Computed values

| crystal | case | theory | remark | adsorption energy E_ads (negative = exothermic) [eV] |
|---|---|---|---|---|
| NbCl5 adsorbed on α-quartz SiO2(0001) with 9.7 geminal silanols per nm² | coverage 0.70 per nm², intact | RPBE-D3//r2SCAN+rVV10 | the same calculation in r2SCAN+rVV10 missed its lab check | -0.66 |